Rb4BeSb2 [R-3m]
functional: r²SCAN+rVV10 shifted to the HSE06 gap
calculated absorption onset relative to the band gap: 0.69 eV
photon energy at which the direct absorption coefficient reaches 10 μm⁻¹: 2.54 eV
α_dir(589 nm): 0.36 per μm
ideal PCE at 0.5 μm absorber thickness (direct transitions only): 13.4 %

orthorhombic As2K8Se [Immm]
functional: r²SCAN+rVV10 shifted to the HSE06 gap
calculated absorption onset relative to the band gap: 0.20 eV
photon energy at which the direct absorption coefficient reaches 10 μm⁻¹: 2.23 eV
α_dir(589 nm): 7.9 per μm
ideal PCE at 0.5 μm absorber thickness (direct transitions only): 27.8 %

monoclinic Cr5InSe8 [C2/m]
functional: r²SCAN shifted to the HSE06 gap
calculated absorption onset relative to the band gap: 0.30 eV
photon energy at which the direct absorption coefficient reaches 10 μm⁻¹: 1.34 eV
α_dir(589 nm): 31 per μm
ideal PCE at 0.5 μm absorber thickness (direct transitions only): 22.6 %

trigonal GeSe3Sn2 [P3m1]
functional: r²SCAN+rVV10 shifted to the HSE06 gap
calculated absorption onset relative to the band gap: 0.02 eV
photon energy at which the direct absorption coefficient reaches 10 μm⁻¹: 0.82 eV
α_dir(589 nm): 74 per μm
ideal PCE at 0.5 μm absorber thickness (direct transitions only): 6.0 %

KMgCo2Cl8 [P-1]
functional: r²SCAN+U+rVV10 shifted to the HSE06 gap
calculated absorption onset relative to the band gap: 0.04 eV
photon energy at which the direct absorption coefficient reaches 10 μm⁻¹: 0.49 eV
α_dir(589 nm): 4.6 per μm
ideal PCE at 0.5 μm absorber thickness (direct transitions only): 9.3 %

Y2NiCoO6 [R-3]
functional: r²SCAN+U shifted to the HSE06 gap
calculated absorption onset relative to the band gap: 0.32 eV
photon energy at which the direct absorption coefficient reaches 10 μm⁻¹: 2.26 eV
α_dir(589 nm): 1.6 per μm
ideal PCE at 0.5 μm absorber thickness (direct transitions only): 17.0 %

orthorhombic As2CdK2Zn [Ibam]
functional: r²SCAN+rVV10 shifted to the HSE06 gap
calculated absorption onset relative to the band gap: 0.25 eV
photon energy at which the direct absorption coefficient reaches 10 μm⁻¹: 2.50 eV
α_dir(589 nm): 5.8 per μm
ideal PCE at 0.5 μm absorber thickness (direct transitions only): 24.6 %

KSb2 [C2/m]
functional: r²SCAN+rVV10 shifted to the HSE06 gap
calculated absorption onset relative to the band gap: 0.50 eV
photon energy at which the direct absorption coefficient reaches 10 μm⁻¹: 1.35 eV
α_dir(589 nm): 31 per μm
ideal PCE at 0.5 μm absorber thickness (direct transitions only): 15.7 %

rhombohedral CrO24P6Sn3 [R3]
functional: r²SCAN shifted to the HSE06 gap
calculated absorption onset relative to the band gap: 0.03 eV
photon energy at which the direct absorption coefficient reaches 10 μm⁻¹: 1.82 eV
α_dir(589 nm): 23 per μm
ideal PCE at 0.5 μm absorber thickness (direct transitions only): 29.2 %

monoclinic GeO4Rb2Tl2 [P21/m]
functional: r²SCAN+rVV10 shifted to the HSE06 gap
calculated absorption onset relative to the band gap: 0.29 eV
photon energy at which the direct absorption coefficient reaches 10 μm⁻¹: 3.07 eV
α_dir(589 nm): 0.00 per μm
ideal PCE at 0.5 μm absorber thickness (direct transitions only): 8.1 %

Sr2CaTe3 [P-3m1]
functional: r²SCAN+rVV10 shifted to the HSE06 gap
calculated absorption onset relative to the band gap: 0.94 eV
photon energy at which the direct absorption coefficient reaches 10 μm⁻¹: 3.40 eV
α_dir(589 nm): 0.00 per μm
ideal PCE at 0.5 μm absorber thickness (direct transitions only): 1.5 %

NbVCo2Sn2 [Pm]
functional: r²SCAN shifted to the HSE06 gap
calculated absorption onset relative to the band gap: 0.41 eV
photon energy at which the direct absorption coefficient reaches 10 μm⁻¹: 1.87 eV
α_dir(589 nm): 73 per μm
ideal PCE at 0.5 μm absorber thickness (direct transitions only): 21.5 %

rhombohedral Ni3O6Po [R3]
functional: r²SCAN+U shifted to the HSE06 gap
calculated absorption onset relative to the band gap: 0.33 eV
photon energy at which the direct absorption coefficient reaches 10 μm⁻¹: 2.32 eV
α_dir(589 nm): 4.9 per μm
ideal PCE at 0.5 μm absorber thickness (direct transitions only): 23.2 %

orthorhombic HSe2Y [Pmn21]
functional: r²SCAN+rVV10 shifted to the HSE06 gap
calculated absorption onset relative to the band gap: 0.76 eV
photon energy at which the direct absorption coefficient reaches 10 μm⁻¹: 3.36 eV
α_dir(589 nm): 0.00 per μm
ideal PCE at 0.5 μm absorber thickness (direct transitions only): 2.6 %

monoclinic N4Na2ThU [P2/m]
functional: r²SCAN shifted to the HSE06 gap
calculated absorption onset relative to the band gap: 0.37 eV
photon energy at which the direct absorption coefficient reaches 10 μm⁻¹: 3.17 eV
α_dir(589 nm): 0.00 per μm
ideal PCE at 0.5 μm absorber thickness (direct transitions only): 8.3 %

orthorhombic CsCu5Se3 [Pmma]
functional: r²SCAN shifted to the HSE06 gap
calculated absorption onset relative to the band gap: 0.36 eV
photon energy at which the direct absorption coefficient reaches 10 μm⁻¹: 1.79 eV
α_dir(589 nm): 18 per μm
ideal PCE at 0.5 μm absorber thickness (direct transitions only): 24.2 %